germanium–hydrogen bond cleavage by NH3 in aqueous media for germanium modeled as a GeH(GeH3)2–H cluster, reactants plus 3 explicit H2O, etchant conc. 1 M, direct non-adduct route; LC-ωPBE-D3(BJ)/SMD//B3LYP-D4 (remark: this method missed its lab check; the change with temperature is unreliable; ωB97M-V's barriers for Ge and SiGe are far above those from measured etch rates); log10 of the per-bond transition state theory rate in s⁻¹ at 80 °C in 1 M etchant: -14.6